- TlRuO4Cl (C2/m): r2SCAN+rVV10 occupation n_3p per Cl atom 5.4, normalized first moment of the occupied Cl 3p projected density of states about the VBM -2.26 eV, occupation n_2p per O atom 4.6, normalized first moment of the occupied O 2p projected density of states about the VBM -3.80 eV
- C4H8Br2CdN8 (P21/c): r2SCAN+rVV10 occupation n_1s per H atom 0.5, normalized first moment of the occupied H 1s projected density of states about the VBM -7.73 eV, occupation n_4p per Br atom 5.7, normalized first moment of the occupied Br 4p projected density of states about the VBM -1.15 eV
- Eu2Be2GeO7 (P-421m): r2SCAN meta-GGA occupation n_4p per Ge atom 1.0, normalized first moment of the occupied Ge 4p projected density of states about the VBM -4.49 eV, occupation n_2p per O atom 4.9, normalized first moment of the occupied O 2p projected density of states about the VBM -2.34 eV
- Sc3RhGa2 (P4/mmm): r2SCAN meta-GGA occupation n_3d per Sc atom 1.9, normalized first moment of the occupied Sc 3d projected density of states about EF -2.16 eV, occupation n_4d per Rh atom 8.4, normalized first moment of the occupied Rh 4d projected density of states about EF -2.89 eV, occupation n_4s per Ga atom 1.2, normalized first moment of the occupied Ga 4s projected density of states about EF -6.70 eV
- lanthanum rhodium copper phosphide LaRhCuP2 (I-4m2): r2SCAN meta-GGA occupation n_3d per Cu atom 9.7, normalized first moment of the occupied Cu 3d projected density of states about EF -3.59 eV, occupation n_3p per P atom 3.6, normalized first moment of the occupied P 3p projected density of states about EF -4.59 eV
- Ti-Nb compound Ti5Nb2 (C2/c): r2SCAN meta-GGA occupation n_3d per Ti atom 2.9, normalized first moment of the occupied Ti 3d projected density of states about EF -1.35 eV, occupation n_4d per Nb atom 4.4, normalized first moment of the occupied Nb 4d projected density of states about EF -1.77 eV
- Sr-Sc-Ga-Al compound SrScGa2Al2 (P-3m1): r2SCAN meta-GGA occupation n_3p per Al atom 2.3, normalized first moment of the occupied Al 3p projected density of states about EF -3.26 eV
- Ag5Zn6Al (Immm): r2SCAN meta-GGA occupation n_4d per Ag atom 9.8, normalized first moment of the occupied Ag 4d projected density of states about EF -5.56 eV, occupation n_3d per Zn atom 10, normalized first moment of the occupied Zn 3d projected density of states about EF -7.97 eV, occupation n_3p per Al atom 3.3, normalized first moment of the occupied Al 3p projected density of states about EF -3.97 eV
- Y-Ni-Ga compound Y3Ni4Ga4 (Immm): r2SCAN meta-GGA occupation n_4d per Y atom 2.0, normalized first moment of the occupied Y 4d projected density of states about EF -2.43 eV, occupation n_3d per Ni atom 8.9, normalized first moment of the occupied Ni 3d projected density of states about EF -1.89 eV, occupation n_4s per Ga atom 1.2, normalized first moment of the occupied Ga 4s projected density of states about EF -6.85 eV
- KAsH (C2/m): r2SCAN meta-GGA occupation n_3p per K atom 6.0, normalized first moment of the occupied K 3p projected density of states about the VBM -15.36 eV, occupation n_4s per As atom 1.7, normalized first moment of the occupied As 4s projected density of states about the VBM -11.04 eV, occupation n_4p per As atom 3.9, normalized first moment of the occupied As 4p projected density of states about the VBM -3.21 eV
- Sc4Pd2CuZn (R-3m): r2SCAN meta-GGA occupation n_3d per Zn atom 9.9, normalized first moment of the occupied Zn 3d projected density of states about EF -7.32 eV
- K2Ga2As2O7 (Imm2): r2SCAN meta-GGA occupation n_3p per K atom 6.0, normalized first moment of the occupied K 3p projected density of states about the VBM -12.45 eV, occupation n_4s per Ga atom 0.5, normalized first moment of the occupied Ga 4s projected density of states about the VBM -6.24 eV, occupation n_4p per Ga atom 0.8, normalized first moment of the occupied Ga 4p projected density of states about the VBM -3.87 eV
- LaPt2In7 (I4/mmm): r2SCAN meta-GGA occupation n_5s per In atom 1.1, normalized first moment of the occupied In 5s projected density of states about EF -5.60 eV, occupation n_5p per In atom 1.9, normalized first moment of the occupied In 5p projected density of states about EF -3.16 eV
- Hf-Zr-Pd compound HfZrPd (P4/mmm): r2SCAN meta-GGA occupation n_5d per Hf atom 3.0, normalized first moment of the occupied Hf 5d projected density of states about EF -1.86 eV, occupation n_4d per Zr atom 3.1, normalized first moment of the occupied Zr 4d projected density of states about EF -1.74 eV, occupation n_4d per Pd atom 9.2, normalized first moment of the occupied Pd 4d projected density of states about EF -3.87 eV
- CaAg2Zn10 (Fmmm): r2SCAN meta-GGA occupation n_4d per Ag atom 9.9, normalized first moment of the occupied Ag 4d projected density of states about EF -5.51 eV, occupation n_3d per Zn atom 10, normalized first moment of the occupied Zn 3d projected density of states about EF -7.65 eV
- LaY2ScIn4 (R-3m): r2SCAN meta-GGA occupation n_5d per La atom 2.4, normalized first moment of the occupied La 5d projected density of states about EF -1.99 eV, occupation n_4f per La atom 0.1, normalized first moment of the occupied La 4f projected density of states about EF -1.14 eV, occupation n_4d per Y atom 2.1, normalized first moment of the occupied Y 4d projected density of states about EF -1.96 eV
- magnesium silicide Mg3Si2 (P4/mbm): r2SCAN meta-GGA occupation n_3p per Si atom 3.9, normalized first moment of the occupied Si 3p projected density of states about EF -3.24 eV
- C14H12CuN6O2S2 (P-1): r2SCAN+rVV10 occupation n_2p per N atom 3.7, normalized first moment of the occupied N 2p projected density of states about the VBM -5.00 eV, occupation n_1s per H atom 0.6, normalized first moment of the occupied H 1s projected density of states about the VBM -7.05 eV, occupation n_3p per S atom 4.4, normalized first moment of the occupied S 3p projected density of states about the VBM -2.08 eV
- C21H14O2S (P21): r2SCAN+rVV10 occupation n_3p per S atom 3.9, normalized first moment of the occupied S 3p projected density of states about the VBM -3.21 eV
- yttrium cobalt germanide YCo2Ge2 (I4/mmm): r2SCAN meta-GGA occupation n_4p per Ge atom 3.1, normalized first moment of the occupied Ge 4p projected density of states about EF -3.60 eV
- C16H11NO2 (P-1): r2SCAN+rVV10 occupation n_2p per N atom 3.6, normalized first moment of the occupied N 2p projected density of states about the VBM -3.74 eV
- cubic perovskite RbCaF3: r2SCAN meta-GGA occupation n_4p per Rb atom 6.0, normalized first moment of the occupied Rb 4p projected density of states about the VBM -7.09 eV, occupation n_2p per F atom 5.8, normalized first moment of the occupied F 2p projected density of states about the VBM -0.68 eV
- Ca-Ni-Rh compound Ca2Ni2Rh (Immm): r2SCAN meta-GGA occupation n_3d per Ni atom 9.0, normalized first moment of the occupied Ni 3d projected density of states about EF -1.54 eV, occupation n_4d per Rh atom 8.7, normalized first moment of the occupied Rh 4d projected density of states about EF -2.25 eV
- La2Ce2O7 (Fd-3m): r2SCAN meta-GGA occupation n_4f per Ce atom 0.9, normalized first moment of the occupied Ce 4f projected density of states about the VBM -0.84 eV, occupation n_2p per O atom 4.7, normalized first moment of the occupied O 2p projected density of states about the VBM -1.41 eV